First-principles data

Task: estimate the DD-PBE0 on HSE06 geometries result for Ga on Ti's site next to a vacancy of O in rutile TiO2 (P42/mnm) (charge 0, spin 1/2, about C1 symmetry, nucleus: Ti with 6 O at 2.00 to 2.02 Å, with the most spin) (remark: hardly checked against measurements for such a metal; the defect's images may have set the spin's place; much of the isotropic part may be the PAW potential's error; the orbital term is left out, and may be large).
Answer: ⁴⁷Ti isotropic hyperfine coupling constant 20.6 MHz